crystal; space group; system; method; remark; highest-frequency Γ mode without LO–TO splitting [cm^-1]
rhombohedral GaLaO3; R-3c; uniaxial strain ∥ [1-100]: +3.6%, transverse dimensions constant; PBEsol; without LO-TO splitting; 653
C2TaV; Pmmn; -; MACE-MPA-0 (machine-learned potential); without LO-TO splitting; 651
B7Bi3P2Sb2; R3m; -; r2SCAN; without LO-TO splitting; 748
Ag3Pt; Pm-3m; +1% uniaxial deformation along [111]; HSEsol; without LO-TO splitting; 185